Simulation summary

monoclinic AuCrS2 (P2/c, No. 13) | r²SCAN (remark: not the ground state; without LO-TO splitting) | top zone-centre optical mode 397 cm^-1